DFT results

With r2SCAN+rVV10, we obtain for the reaction Si-O + H2S → Si-SH + H-O of one molecule with one Si-O bond in p-OSG (SiCOH) with 2 CH3 per 3 Si (cell composition Si27C18O45H54) (at one 1.63 Å bond picked for a low transition state, with the attacked Si bonded to 3 O and 1 C, and the leaving O to 2 Si at an angle of 144° to the bond) (remark: the glass is a bond-switching model; rough, as the saddle's unstable mode wasn't resolved) a transition-state ΔZPE with respect to the free molecule and the bare glass of 0.09 eV.